A (10-11)-cut slab of Ta6Mo (about 8 Å thick ({653} on the underlying cubic axes), with Nb for the outermost Ta) was studied in HSE12s, where its workfunction equals 3.9 eV.
A (110) slab of orthorhombic SrAuAg [No. 62] (6.0 Å film) was studied in HISS, where its workfunction equals 3.4 eV.
Within r2SCAN, a (11-20) slab of rhombohedral LaAg2Zn [No. 166] (11.4 Å film) is found to have a workfunction of 3.6 eV.
Within HSE06, a (110)-cut slab of IrRhZnSn (about 9 Å thick, with Co for the outermost Ir) (remark: doubtful) is found to have a workfunction of 4.7 eV.
A (10-10) slab of hexagonal CaPt2In [No. 194] (7.9 Å film) was studied in mBEEF, where its workfunction equals 3.8 eV.
Within HISS, a (100) slab of orthorhombic Sr3PdP4 [No. 71] (11.5 Å film) is found to have a workfunction of 3.6 eV.
A (110) slab of orthorhombic MoPt [No. 51] (8.1 Å film) was studied in rMS-RPBEl, where its workfunction equals 4.4 eV.
Within HSE06, a (100) slab of monoclinic CrRu2 [No. 12] (9.3 Å film) is found to have a workfunction of 4.3 eV.
The (100) surface of TaV2Co5 [I4/mmm] (9.0 Å film) was studied in r2SCAN, where its workfunction equals 4.6 eV.
A (11-20) slab of hexagonal HfNbCS [No. 187] (8.3 Å film) was studied in HSE06, where its workfunction equals 3.6 eV.
A two-dimensional crystal of monoclinic Hf2ZrTaS8 [No. 12] (2 layers) was studied in HSE06+D3(BJ), where its workfunction equals 5.2 eV.
Within SCAN+rVV10, the (100) surface of LaPtAuSi2 [P4/nmm] (10.8 Å film) is found to have a workfunction of 4.2 eV.
The (110) surface of LaPt3Al2 [Cmcm] (6.3 Å film) was studied in SCAN+rVV10, where its workfunction equals 3.9 eV.
Within LDA, the (10-10) surface of W3Mo3Al2 [R32] (4.0 Å film) is found to have a workfunction of 4.1 eV.
A (11-20) slab of trigonal Hf2ZrC2N [No. 156] (6.5 Å film) was studied in HSE06, where its workfunction equals 3.0 eV.
A (0001) slab of rhombohedral HfPd3 [No. 166] (11.5 Å film) was studied in HSE06, where its workfunction equals 4.9 eV.